DFT results

crystal, space group, case, functional, volume per atom [Å³ per atom]
Sb2AlNAs2, P3m1, -, PBEsol, 22.5
Ti2GaGe3, Amm2, +2.4% biaxial strain parallel to (001), PBEsol, 16.1
PtNi2Si3, P4/mmm, -, PBEsol, 12.1
TiNbGa2, P4/mmm, -, AM05, 15.5